Calculated properties

thermally activated ALD of ruthenium on Ru(10-11) using Ru(η5-C5H4Et)(η5-2,4-Me2C5H5)/N2H4 cycles, doses: 10 Pa for 2 s then 100 Pa for 10 s, with 5 s purges, dmpd: 2,4-dimethylpentadienyl by a mean-field microkinetic model on rev-vdW-DF2 (worse than guessing on published processes) (remark: this model missed its lab check; the model has no sink for the precursor's carbon, so any that stays limits growth; self-limited growth) -> net per-cycle Ru growth at 400 °C 0.26 atoms/nm²